DFT results

Formula & System & Method & Remark & Result \\
\hline
near-interfacial V_O in an amorphous HfO$_2$/In$_3$GaZn$_2$O$_8$ bilayer, both layers amorphous & 2.8 Å into the amorphous In3GaZn2O8 from interface 2, at a site bonded to 3 In + 1 Zn & TASK & one site in one model; the glass itself may hold the carrier; a lower structure may be missing; the same calculation in HSE06 missed its lab check & (+2/0) charge transition level above the VBM of amorphous In$_3$GaZn$_2$O$_8$ 1.44 eV \\
an O vacancy near the interface of amorphous Al2O3 on amorphous In3GaZn2O8 & 6.8 Å into the amorphous In3GaZn2O8 from interface 1, at a site bonded to 1 Ga + 1 In + 2 Zn & TASK & one site in one model; a metastable level in HSE06; the glass itself may hold the carrier; includes a wider rearrangement of the stack; not converged with the cell's size; the same calculation in HSE06 missed its lab check & (+1/0) charge transition level above the VBM of amorphous In$_3$GaZn$_2$O$_8$ 1.61 eV \\